Computed values

Formula, Space group, System, Method, Remark, Result
AlSiSb, P3m1, -3% (11-20) biaxial strain, MACE-MPA-0 (machine-learned potential), -, elastic strain energy 16.38 meV atom⁻¹; mean biaxial stress (tension positive) -3.340 GPa
CaOF, C2/m, +2.4% (001) biaxial strain, r2SCAN, -, elastic strain energy 6.615 meV atom⁻¹; mean biaxial stress (tension positive) 3.283 GPa
CIF3, Cmc21, +1.5% biaxial strain in the (010) plane, rev-vdW-DF2, -, elastic strain energy 0.233 meV atom⁻¹; mean biaxial stress (tension positive) 0.162 GPa
PdCu2Al3, P4/mmm, -0.8% (001) biaxial strain, r²SCAN-L, doubtful, elastic strain energy 0.617 meV atom⁻¹
TiS3, P21/m, shear strain of +1.8% between the [100] and [010] directions, rev-vdW-DF2, -, elastic strain energy 0.568 meV atom⁻¹; σ_shear 0.556 GPa
RbScGaF7, Amm2, "+2.4% uniaxial strain along [001], other dimensions held", PBEsol, -, elastic strain energy 1.799 meV atom⁻¹; uniaxial stress σ (positive in tension) 2.459 GPa
Pb3SnSe3Te, Amm2, -1% (001) biaxial strain, LDA, -, elastic strain energy 2.097 meV atom⁻¹; mean biaxial stress (tension positive) -1.129 GPa
La2GeBr2, P-3m1, shear strain of +3.38% between the [1-100] and [11-20] directions, r²SCAN+D3(BJ), -, elastic strain energy 2.783 meV atom⁻¹; σ_shear 0.796 GPa
Co2Pt5Ni3, C2/m, "+1.6% biaxial strain parallel to (001), zero out-of-plane strain", PBEsol, doubtful, elastic strain energy 11.13 meV atom⁻¹
Cu2HgSiSeS2Te, Cm, under uniaxial strain of +1% in the [001] direction, SevenNet-l3i5 (machine-learned potential), -, elastic strain energy 0.316 meV atom⁻¹; uniaxial stress σ (positive in tension) 0.451 GPa
Sn3HfSSe7, Cm, -0.5% uniaxial strain along [010], rVV10, -, elastic strain energy 0.189 meV atom⁻¹; uniaxial stress σ (positive in tension) -0.459 GPa
rock-salt InP, Fm-3m, +2.4% uniaxial strain along [110], r²SCAN+D3(BJ), doubtful, elastic strain energy 4.156 meV atom⁻¹
ZrVW, Imma, under uniaxial strain of -1.2% in the [001] direction, PET-MAD-S 1.6 (machine-learned potential), -, elastic strain energy 1.234 meV atom⁻¹; uniaxial stress σ (positive in tension) -1.832 GPa
GeSe2, I-42d, -1% (110) biaxial strain, PBEsol, -, elastic strain energy 0.601 meV atom⁻¹; mean biaxial stress (tension positive) -0.359 GPa
Ba2LaCoO6, Fm-3m, -1% (001) biaxial strain, PET-OMat-S (machine-learned potential), -, elastic strain energy 2.180 meV atom⁻¹; mean biaxial stress (tension positive) -2.421 GPa
2H-ScCuO2, P63/mmc, shear strain of +1.5% between the [11-20] and [1-100] directions, PBEsol, -, elastic strain energy 0.645 meV atom⁻¹; σ_shear 1.098 GPa